Benchmark for BI3 (P63/m)

### Cohesive energy
| source | value | notes |
|---|---|---|
| DFT (r2SCAN) | 2.58 eV/atom | calculated |
| r2SCAN+rVV10 | 2.73 eV/atom | calculated |
| measured | 2.38 eV per atom | heats of formation |

### Density
| source | value | notes |
|---|---|---|
| rev-vdW-DF2 | 4.31 g/cm³ | calculated |
| r2SCAN+D4 | 4.09 g/cm³ | calculated |
| DFT (r2SCAN) | 3.82 g/cm³ | calculated |
| HSE06+D3 | 3.719 g/cm³ | calculated |
| r2SCAN+rVV10 | 4.28 g/cm³ | calculated |
| measured | 3.96 g/cm³ | 298 K |

### Lattice constant a
| source | value | notes |
|---|---|---|
| HSE06+D3 | 7.241 Å | calculated |
| measured | 7 Å | BCl3 type |